PBEsol+D3(BJ) gives Al3Se2S in Cm a hole eff. mass (directional harmonic avg.) of 0.458 mₑ.
r²SCAN gives WGeO4 in Pnna ((010) in-plane biaxial strain of -1%) a calculated E_g (direct) of 1.278 eV.
r2SCAN+rVV10 gives epsilon-FeSi in P213 (-2% biaxial strain in the (111) plane) a mean atomic volume of 10.3 Å³/atom.
PET-MAD-S 1.6 (machine-learned potential) gives ZrTaNb2N4 in P-6m2 a single-crystal elastic constant C44 of 170.6 GPa, a Poisson's ratio (Hill) of 0.204, a longitudinal acoustic velocity (polycrystalline average) of 7.022 km s⁻¹, a polycrystalline transverse sound velocity of 4.283 km s⁻¹ and a Θ_D (elastic) of 633.7 K.
r²SCAN predicts that ordered Zr1.5Hf1.5N4 in Imm2 has a mean atomic volume of 13.4 Å³/atom.
GGA-PBEsol predicts that KScSn2O6 in P4/mmm (external pressure of 8 GPa) has a calculated E_g (direct) of 2.638 eV.
r2SCAN+D3(BJ) gives antimony (Sb) in Pm-3m a N(E) within ~0.4 eV of E_F of 0.449 states/eV per atom.
PBEsol+D3 gives ordered GaAs0.2Sb0.8 in I-4 a formation energy of -0.15 eV per atom.
GGA-PBEsol predicts that Hf2SnGeO8 in C2/m has a mean atomic volume of 10.5 Å³/atom.
GGA-PBEsol predicts that Mg3PAs in Pmm2 (under biaxial strain of +3% in the (010) plane, other dimensions fixed) has an average nearest-neighbour interatomic distance of 2.652 Å, a minimum first-shell distance around As of 2.665 Å and a longest As–neighbour distance in the first coordination sphere of 2.749 Å.
GGA-PBEsol predicts that Hf3Ti3N4O6 in Cm (under biaxial strain of +2.4% in the (001) plane, other dimensions fixed) (remark: doubtful) has a hole eff. mass (directional harmonic avg.) of 1.758 mₑ.
GGA-PBEsol gives Y2ScInN4 in R3m ((11-20) in-plane biaxial strain of +2.4%) a mean atomic volume of 13.5 Å³/atom.